Calculated properties

formula, symmetry, case, functional, V/N [Å^3/atom]
RhAg2Ga, P4/mmm, -, PET-MAD-S 1.6 (machine-learned potential), 15.5
MoCo, P4/mmm, +1% biaxial strain in the (001) plane, PET-OMat-S (machine-learned potential), 13.1